Calculated properties

* ordered Ga0.75Al0.25P (#156), neutral missing P atom (site 3 of 4), 32-atom cell: GGA-PBEsol mean radial displacement of the defect's first coordination shell (positive outward) -0.146 angstrom, max. displacement of host atoms 0.317 angstrom
* HfZrS4 (P2/m), sheet, 1 layer: optB88-vdW cleavage energy 0.41 J/m^2
* HfTaNbC3 (I4mm): r²SCAN+D3(BJ)-ATM volume 11.5 A^3/atom
* SnCSi6(11-20) surface (#160), 3.7 Å film: r²SCAN+rVV10 (remark: doubtful: it includes the strain energy of another functional's geometry) surface energy per unit area 1.08 J/m^2
* zirconium carbide (ZrC), (110) slab, about 8 Å thick: r²SCAN+SOC density of electronic states g(E) within roughly 0.2 eV on either side of the Fermi level 0.392 states/eV per atom
* Ti8CN3 (#21): MACE-MPA-0 (machine-learned potential) energy relative to the composition-weighted average of Ti2N and Ti2C in their I41/amd forms 4.326 meV per atom
* B1 yttrium bismuthide(001) surface, 15.8 Å film: revPBE density of electronic states g(E) within roughly 0.2 eV on either side of the Fermi level 0.139 states/eV per atom
* ordered GaSe0.5S0.5 (#164), 2D form, 2 layers: vdW-DF2 theoretical direct band gap 1.834 eV